{"formula": "GaAs (F-43m) at a substitutional P doping level of 6.9×10²⁰ cm⁻³ (As-site dopant fraction x = 3.12%)", "case": "periodic charge-neutral doping, pristine r2SCAN lattice constants, SOC not included", "xc": "DFT-r2SCAN", "remark": "not checked against measurements", "doped-to-undoped conduction band velocity ratio at the filling level for one electron per dopant, corrected for supercell band folding": 0.99, "unfolded CB spectral weight at E_F assuming 1 e⁻ per dopant [%]": 100, "P contribution to the conduction band at the energy reached by filling it with one electron per dopant [%]": 1.6, "contribution of the replaced host atom to the conduction band before doping, at the Fermi level for one electron per dopant [%]": 1.2}
{"formula": "α-cristobalite SiO2(101) surface with 4.9 single silanol groups/nm²", "case": "reaction Sn-O-H* + ZrCl4 → Sn-O-ZrCl3* + HCl (next cycle's ligand exchange; following O-H* + SnCl4 → O-SnCl3* + HCl and then O-SnCl3* + H2O → O-SnCl2(OH)* + HCl and then O-SnCl2(OH)* + H2O → O-SnCl(OH)2* + HCl and then O-SnCl(OH)2* + H2O → O-Sn(OH)3* + HCl; the grafted Sn is bonded to one O and one OH of the surface), slab area 1.63 nm² per cell", "xc": "r2SCAN+rVV10", "remark": "the starting surface has a lower form", "TS bond length of the new H-Cl bond [Å]": 1.31, "TS bond length of the new Zr-O bond [Å]": 1.99, "TS bond length of the scissile O-H bond [Å]": 1.83, "TS bond length of the scissile Zr-Cl bond [Å]": 2.88}
{"formula": "adsorbate-free Cu(100)", "case": "O atom (in OH; bonded to H, and to 4 Cu of the surface; one of 2 alike) of reacted H2O2 (split into 2 × OH (on Cu)), surface coverage 0.99 nm⁻²", "xc": "r2SCAN+rVV10", "remark": "other products may be lower", "O–H bond length [Å]": 0.97, "shortest O–Cu bond length to the surface [Å]": 2.12, "longest adsorbate–surface O–Cu bond [Å]": 2.15, "Δz above the uppermost heavy atom of the adsorbate-free surface [Å]": 1.2}
{"formula": "dissociation of adsorbed SiH4 into adsorbed SiH3 and H on F-precovered Rh(111) (11.9 F atoms per nm²)", "case": "cell cross-section 1.01 nm^2", "xc": "harmonic transition-state theory on RPBE//rev-vdW-DF2", "remark": "it may split as it lands", "200 °C forward rate constant, log10(k/s⁻¹)": -0.2, "300 °C forward rate constant, log10(k/s⁻¹)": 1.9, "400 °C forward rate constant, log10(k/s⁻¹)": 3.4}